First-principles data

Task: estimate the r2SCAN meta-GGA result for the recoil ejection of CuCl from the surface of initially clean Cu(111) surface with Cl at a coverage of 4.6 × 10¹⁴ cm⁻² (kick along the outward normal to the group CuCl as a whole with ligands that it shared with its neighbours, which has 9 Cu-Cu and 2 Cl-Cu bonds to the surface and whose Cu lies 1.82 Å below the highest atom, 0.66 nm² cell at 0 K).
Answer: mean length of its Cu-Cu bonds to the surface (before the kick) 2.53 Å, mean length of its Cl-Cu bonds to the surface (before the kick) 2.38 Å, Cu-Cl bond length within the group (before the kick) 2.36 Å, total Bader charge of the group (before the kick) -0.38 e, Bader charge of the kicked Cu (before the kick) 0.14 e and mean Bader charge of the Cu bonded to it (before the kick) 0.07 e